DFT results

paraguanajuatite (bismuth selenide), 2D slab, 3L by PET-OMat-S+D3(BJ) (machine-learned potential) → cleavage energy 0.36 J/m²